{"formula": "Ag1.75Cu0.25ZnSiS4", "sg": "#7", "case": "random alloy", "xc": "r²SCAN", "⟨d_NN(Ag–S)⟩ [angstrom]": 2.55, "⟨d_NN(Cu–S)⟩ [angstrom]": 2.35}
{"formula": "ordered Hf0.5Zr0.5O2", "sg": "#4", "case": "point defect H_O, site 2a at 0.43 0.14 0.37", "xc": "r2SCAN with HSE06 band edges", "remark": "further charges may be stable", "ZPL (h⁺ capture at q = 0) [eV]": 4.83, "lattice reorganization energy λ (h⁺ capture, initial q = 0) [eV]": 0.93, "average phonon energy for hole capture in charge state 0 [meV]": 66, "lower bound to the Huang-Rhys S factor for hole capture at a centre in charge state 0": 14.1, "classical energy barrier for hole capture by multiphonon emission at charge 0 [eV]": 4.05, "emission peak energy for radiative hole capture in charge state 0 [eV]": 3.89}
{"formula": "BaSi2O5", "sg": "#62", "case": "point defect V_O, site 8d at 0.09 0.04 0.76", "xc": "r2SCAN with HSE06 band edges", "remark": "further charges may be stable", "charge-state transition level (2+/0) referenced to the VBM [eV]": 3.36, "charge-state transition level (2+/0) under the CBM [eV]": 3.25}
{"formula": "Pb0.633Hg0.367Te", "sg": "Fm-3m", "case": "random alloy", "xc": "HSE06", "calculated band gap [eV]": 0.65}
{"formula": "bixbyite Y2O3", "sg": "#206", "case": "Al_i migration, singly positive", "xc": "r²SCAN", "E_m (3D) [eV]": 0.91}
{"formula": "Ag3BiO3", "sg": "#80", "case": "point defect Sn_Bi, site 8b at 0.1 0.78 0.63, in equilibrium with the phases into which the crystal would decompose", "xc": "r2SCAN with HSE06 band edges", "formation energy for E_F in the middle of the band gap [eV]": 1.99}
{"formula": "NiPt2O6 (10-10)", "sg": "#162", "case": "terminated by a half-occupied layer of NiO2, with PtO2 beneath", "xc": "r²SCAN", "average surface stress (f_xx + f_yy)/2 (positive in tension) [N/m]": -0.5}
{"formula": "ordered Hg0.5Cd0.5Te (010)", "sg": "#8", "case": "HgCdTe2-terminated, with HgCdTe2 beneath, from the bulk band edges", "xc": "HSE06", "E_vac − E_CBM [eV]": 4.74}